Compound  System  Theory  Energy in PBEsol above the lower structure in its try's report [meV per atom]
beta′-ZnAu  compare: structure  PBEsol against the same structure relaxed again  5